Computed values

amorphous InGaZnO4, O atom (bonded to 1 In, 1 Ga and 2 Zn; 3.04 Å from the defect) at interstitial H (charge -1; as H on metal; nearest metals Zn at 1.6 Å, Zn at 1.7 Å, In at 3.2 Å, In at 3.2 Å and Ga at 3.3 Å) / r2SCAN meta-GGA (remark: not checked against measurements; a learned potential made the glass; usually not the lowest form at this charge; without the cell's charged background, about 0.2 eV higher per unit of positive charge; with the core hole its sign may differ) / ΔE<sub>B</sub>(O 1s, initial state) with respect to the pristine-film O average: -0.78 eV / defect-induced initial-state shift in the O 1s binding energy of the same atom: 0.00 eV
amorphous In-Ga oxide (In:Ga = 3:1), O atom (bonded to 2 In and 1 Ga; 2.29 Å from the defect) at interstitial H (charge +1; as a hydroxyl; nearest metals In at 2.7 Å, In at 2.8 Å, In at 2.8 Å, Ga at 3.0 Å and In at 3.2 Å) / r2SCAN meta-GGA (remark: not checked against measurements; a learned potential made the glass; includes a lasting rearrangement of the glass; without the cell's charged background, about 0.2 eV higher per unit of positive charge; with the core hole its sign may differ) / ΔE<sub>B</sub>(O 1s, initial state) with respect to the pristine-film O average: -0.39 eV / defect-induced initial-state shift in the O 1s binding energy of the same atom: 0.19 eV
a-InGaO (In:Ga = 1:1), O atom (bonded to 1 In and 2 Ga; 3.58 Å from the defect) at an O vacancy holding one H (charge -1; as H on metal; the missing O was bonded to 3 In; nearest metals In at 1.7 Å, In at 1.9 Å, In at 2.4 Å, Ga at 3.4 Å and In at 3.4 Å) / r2SCAN meta-GGA (remark: not checked against measurements; a learned potential made the glass; metals trap two of the electrons, and in HSE06 such forms are almost never as stable as charge +1; without the cell's charged background, about 0.2 eV higher per unit of positive charge; with the core hole its sign may differ) / ΔE<sub>B</sub>(O 1s, initial state) with respect to the pristine-film O average: 0.41 eV / defect-induced initial-state shift in the O 1s binding energy of the same atom: -0.01 eV
amorphous In2O3, O atom (neighbours In at 2.04 Å (which has 5 O), In at 2.06 Å (6 O), In at 2.09 Å (5 O)), defect-free, quenched sample 2 / r2SCAN meta-GGA (remark: not checked against measurements; a learned potential made the glass) / ΔE<sub>B</sub>(O 1s, initial state) with respect to the pristine-film O average: -0.39 eV
amorphous In-Ga-Zn oxide (In:Ga:Zn = 4:1:1), O atom (bonded to 3 In; 1.62 Å from the defect) at an O vacancy holding two H (charge +2; as one H on metal and a hydroxyl; the missing O was bonded to 3 In and 1 Zn; nearest metals Zn at 1.9 Å, In at 2.1 Å, In at 2.2 Å, In at 2.4 Å and In at 3.6 Å) / r2SCAN meta-GGA (remark: not checked against measurements; a learned potential made the glass; without the cell's charged background, about 0.2 eV higher per unit of positive charge; with the core hole its sign may differ) / ΔE<sub>B</sub>(O 1s, initial state) with respect to the pristine-film O average: -0.36 eV / defect-induced initial-state shift in the O 1s binding energy of the same atom: 0.42 eV
In-Ga-Zn oxide (amorphous, 3:1:1 metal atomic ratio), O atom (bonded to 2 In, 1 Ga and 1 Zn; 2.53 Å from the defect) at an O vacancy holding two H (charge +2; as one H on metal and a hydroxyl; the missing O was bonded to 1 In and 3 Zn; nearest metals In at 2.0 Å, Zn at 2.1 Å, Zn at 2.3 Å, Zn at 2.8 Å and Zn at 3.1 Å) / r2SCAN meta-GGA (remark: not checked against measurements; a learned potential made the glass; without the cell's charged background, about 0.2 eV higher per unit of positive charge; with the core hole its sign may differ) / ΔE<sub>B</sub>(O 1s, initial state) with respect to the pristine-film O average: 0.34 eV / defect-induced initial-state shift in the O 1s binding energy of the same atom: -0.06 eV
a-GaZnO (Ga:Zn = 1:1), O atom (bonded to 1 Ga and 2 Zn; 2.97 Å from the defect) at interstitial H (charge -1; as a hydroxyl; nearest metals Zn at 2.3 Å, Ga at 2.3 Å, Ga at 2.5 Å, Ga at 3.2 Å and Zn at 3.3 Å) / r2SCAN meta-GGA (remark: not checked against measurements; a learned potential made the glass; it may ionize in a larger cell; metals trap two of the electrons, and in HSE06 such forms are almost never as stable as charge +1; includes a lasting rearrangement of the glass; without the cell's charged background, about 0.2 eV higher per unit of positive charge; with the core hole its sign may differ) / ΔE<sub>B</sub>(O 1s, initial state) with respect to the pristine-film O average: -0.13 eV / defect-induced initial-state shift in the O 1s binding energy of the same atom: 0.28 eV
In-Ga-Zn oxide (amorphous, 1:1:4 metal atomic ratio), O atom (bonded to 2 In and 2 Zn; to 2 In and 1 Zn without the defect; 2.69 Å from the defect) at interstitial H (charge -1; as H on metal; nearest metals Zn at 1.7 Å, In at 1.9 Å, Zn at 2.5 Å, In at 2.9 Å and Zn at 3.2 Å) / r2SCAN meta-GGA (remark: not checked against measurements; a learned potential made the glass; usually not the lowest form at this charge; without the cell's charged background, about 0.2 eV higher per unit of positive charge; with the core hole its sign may differ) / ΔE<sub>B</sub>(O 1s, initial state) with respect to the pristine-film O average: -0.43 eV / defect-induced initial-state shift in the O 1s binding energy of the same atom: 0.30 eV
In-Ga-Zn oxide (amorphous, 2:1:1 metal atomic ratio), O atom (bonded to 2 In and 1 Zn; 3.70 Å from the defect) at an O vacancy holding two H (charge +2; as one H on metal and a hydroxyl; the missing O was bonded to 3 In and 1 Zn; nearest metals Zn at 1.8 Å, In at 2.1 Å, In at 2.4 Å, In at 2.4 Å and Ga at 3.8 Å) / r2SCAN meta-GGA (remark: not checked against measurements; a learned potential made the glass; without the cell's charged background, about 0.2 eV higher per unit of positive charge; with the core hole its sign may differ) / ΔE<sub>B</sub>(O 1s, initial state) with respect to the pristine-film O average: 0.30 eV / defect-induced initial-state shift in the O 1s binding energy of the same atom: -0.01 eV
In-Ga-Zn oxide (amorphous, 1:2:1 metal atomic ratio), O atom (bonded to 3 In and 1 Ga; 3.45 Å from the defect) at interstitial H (charge +1; as a hydroxyl; nearest metals Zn at 2.4 Å, Ga at 2.4 Å, In at 2.4 Å, Ga at 2.8 Å and In at 2.8 Å) / r2SCAN meta-GGA (remark: not checked against measurements; a learned potential made the glass; without the cell's charged background, about 0.2 eV higher per unit of positive charge; with the core hole its sign may differ) / ΔE<sub>B</sub>(O 1s, initial state) with respect to the pristine-film O average: 0.96 eV / defect-induced initial-state shift in the O 1s binding energy of the same atom: 0.20 eV
a-GaZnO (Ga:Zn = 1:2), O atom (bonded to 2 Ga and 1 Zn; 2.72 Å from the defect) at an O vacancy holding one H (charge +1; as H on metal; the missing O was bonded to 2 Ga and 2 Zn; nearest metals Ga at 1.7 Å, Zn at 2.5 Å, Zn at 2.7 Å, Zn at 3.4 Å and Ga at 3.6 Å) / r2SCAN meta-GGA (remark: not checked against measurements; a learned potential made the glass; includes a lasting rearrangement of the glass; without the cell's charged background, about 0.2 eV higher per unit of positive charge; with the core hole its sign may differ) / ΔE<sub>B</sub>(O 1s, initial state) with respect to the pristine-film O average: 0.14 eV / defect-induced initial-state shift in the O 1s binding energy of the same atom: -0.16 eV
a-InZnO (In:Zn = 1:3), O atom (bonded to 4 Zn; 2.64 Å from the defect) at an O vacancy (charge +2; the missing O was bonded to 1 In and 3 Zn; nearest metals Zn at 1.7 Å, In at 2.0 Å, Zn at 2.6 Å, Zn at 3.1 Å and Zn at 3.2 Å) / r2SCAN meta-GGA (remark: not checked against measurements; a learned potential made the glass; without the cell's charged background, about 0.2 eV higher per unit of positive charge; with the core hole its sign may differ) / ΔE<sub>B</sub>(O 1s, initial state) with respect to the pristine-film O average: -0.12 eV / defect-induced initial-state shift in the O 1s binding energy of the same atom: 0.02 eV
In-Ga-Zn oxide (amorphous, 3:1:2 metal atomic ratio), O atom (neighbours Zn at 1.89 Å (which has 4 O), Zn at 1.99 Å (5 O), In at 2.15 Å (5 O), In at 2.39 Å (4 O); 3.57 Å from the defect) at an O vacancy (charge 0; the missing O was bonded to 2 In and 1 Ga; nearest metals In at 1.7 Å, In at 1.9 Å, Ga at 2.3 Å, In at 3.3 Å and In at 3.7 Å) / r2SCAN meta-GGA (remark: not checked against measurements; a learned potential made the glass; it may ionize in a larger cell; with the core hole its sign may differ) / ΔE<sub>B</sub>(O 1s, initial state) with respect to the pristine-film O average: -0.33 eV / defect-induced initial-state shift in the O 1s binding energy of the same atom: -0.24 eV
a-InZnO (In:Zn = 2:1), O atom (bonded to 3 In and 1 Zn; 3.08 Å from the defect) at an O vacancy (charge +2; the missing O was bonded to 3 In; nearest metals In at 2.2 Å, In at 2.4 Å, In at 2.6 Å, In at 3.2 Å and Zn at 3.3 Å) / r2SCAN meta-GGA (remark: not checked against measurements; a learned potential made the glass; without the cell's charged background, about 0.2 eV higher per unit of positive charge; with the core hole its sign may differ) / ΔE<sub>B</sub>(O 1s, initial state) with respect to the pristine-film O average: 0.96 eV / defect-induced initial-state shift in the O 1s binding energy of the same atom: 0.24 eV
In-Ga-Zn oxide (amorphous, 10:1:1 metal atomic ratio), O atom (bonded to 3 In; 3.03 Å from the defect) at an O vacancy (charge +2; the missing O was bonded to 3 In and 1 Zn; nearest metals Zn at 2.1 Å, In at 2.2 Å, In at 2.3 Å, In at 2.3 Å and Ga at 3.4 Å) / r2SCAN meta-GGA (remark: not checked against measurements; a learned potential made the glass; without the cell's charged background, about 0.2 eV higher per unit of positive charge; with the core hole its sign may differ) / ΔE<sub>B</sub>(O 1s, initial state) with respect to the pristine-film O average: 0.13 eV / defect-induced initial-state shift in the O 1s binding energy of the same atom: 0.03 eV
am-Ga<sub>2</sub>O<sub>3</sub>, O atom (bonded to 3 Ga; 2.25 Å from the defect) at interstitial H (charge +1; as a hydroxyl; nearest metals Ga at 2.3 Å, Ga at 2.3 Å, Ga at 2.8 Å, Ga at 2.8 Å and Ga at 3.2 Å) / r2SCAN meta-GGA (remark: not checked against measurements; a learned potential made the glass; without the cell's charged background, about 0.2 eV higher per unit of positive charge; with the core hole its sign may differ) / ΔE<sub>B</sub>(O 1s, initial state) with respect to the pristine-film O average: -0.48 eV / defect-induced initial-state shift in the O 1s binding energy of the same atom: -0.02 eV